Computed values

## Y2BiAs [R-3m]
r2SCAN+rVV10 results
normalized first moment of the occupied As 4s projected density of states about E_F: -10.73 eV
electron occupation of the 4p subshell per arsenic atom: 4.0
normalized first moment of the occupied As 4p projected density of states about E_F: -2.72 eV

## tetragonal LaBiS [I4/mmm, No. 139]
r2SCAN+rVV10 results
normalized first moment of the occupied Bi 6p projected density of states about E_F: -2.57 eV
electron occupation of the 3p subshell per sulfur atom: 4.6
normalized first moment of the occupied S 3p projected density of states about E_F: -3.27 eV

## tetragonal ZrInBi2 [P4/mmm, No. 123]
r2SCAN+rVV10 results
normalized first moment of the occupied Bi 6s projected density of states about E_F: -11.09 eV
electron occupation of the 6p subshell per bismuth atom: 3.3
normalized first moment of the occupied Bi 6p projected density of states about E_F: -3.26 eV

## monoclinic Ca3Y2ScTe6 [C2/m, No. 12]
r2SCAN+rVV10 results
normalized first moment of the occupied Te 5p projected density of states about E_F: -4.26 eV

## La6Bi3Sb2Se [C2/m]
r2SCAN+rVV10 results
normalized first moment of the occupied Se 4p projected density of states about E_F: -4.06 eV

## monoclinic Mg5InBi4 [C2/m, No. 12]
r2SCAN+rVV10 results
normalized first moment of the occupied Bi 6p projected density of states about E_F: -2.57 eV

## LaPdCuAs2 [I-4m2]
r²SCAN results
normalized first moment of the occupied Cu 3d projected density of states about E_F: -3.26 eV
electron occupation of the 4s subshell per arsenic atom: 1.6
normalized first moment of the occupied As 4s projected density of states about E_F: -11.61 eV
electron occupation of the 4p subshell per arsenic atom: 3.7
normalized first moment of the occupied As 4p projected density of states about E_F: -3.93 eV

## Y4GaSe3 [Pm-3m]
r²SCAN results
normalized first moment of the occupied Se 4p projected density of states about E_F: -4.92 eV

## monoclinic KCePdSe3 [P2_1/m, No. 11]
r2SCAN+rVV10 results
normalized first moment of the occupied Pd 4d projected density of states about E_F: -2.69 eV
electron occupation of the 4p subshell per selenium atom: 4.5
normalized first moment of the occupied Se 4p projected density of states about E_F: -2.60 eV

## monoclinic Cs2MgU2Se6 [C2/m, No. 12]
r2SCAN+rVV10 results
normalized first moment of the occupied Se 4p projected density of states about E_F: -2.75 eV

## orthorhombic LuFe5P3 [Pnma, No. 62]
r²SCAN results
normalized first moment of the occupied P 3p projected density of states about E_F: -5.28 eV

## trigonal TlAgMnBr6 [P312, No. 149]
r2SCAN+U+rVV10 results
normalized first moment of the occupied Mn 3d projected density of states about E_F: -3.73 eV
electron occupation of the 4p subshell per bromine atom: 5.4
normalized first moment of the occupied Br 4p projected density of states about E_F: -2.27 eV

## monoclinic Ag2Sn3Se6 [C2/m, No. 12]
r²SCAN results
normalized first moment of the occupied Se 4p projected density of states about E_F: -3.26 eV

## Y4C2Bi [Cmcm]
r²SCAN results
normalized first moment of the occupied Bi 6p projected density of states about E_F: -2.71 eV

## monoclinic La4PtPTe2 [P2/m, No. 10]
r2SCAN+rVV10 results
normalized first moment of the occupied P 3p projected density of states about E_F: -2.45 eV
electron occupation of the 5s subshell per tellurium atom: 1.6
normalized first moment of the occupied Te 5s projected density of states about E_F: -11.67 eV
electron occupation of the 5p subshell per tellurium atom: 4.4
normalized first moment of the occupied Te 5p projected density of states about E_F: -3.35 eV

## monoclinic AgTa4Se6S2 [C2/m, No. 12]
r2SCAN+rVV10 results
normalized first moment of the occupied S 3p projected density of states about E_F: -3.78 eV